amorphous HfO2 with 6.7 OH per nm², reaction [C2H5O]* + Hf(MeCp)2Me(OMe) → Me* + [C2H5O]Hf(MeCp)2(OMe) (Hf(MeCp)2Me(OMe) = methoxo(methyl)bis(methylcyclopentadienyl)hafnium) at a full inhibitor layer of ethanol (bound by EtOH + OH* → C2H5O* + H2O; 5.9 per nm²), 1.19 nm² cell by HSE06-D3(BJ)//r2SCAN+rVV10 (remark: not checked against measurements; one patch of a glass that a learned potential made) -> adsorbed-product state energy with respect to the isolated reactants -0.08 eV, overall reaction energy, separated reactants to separated products 0.61 eV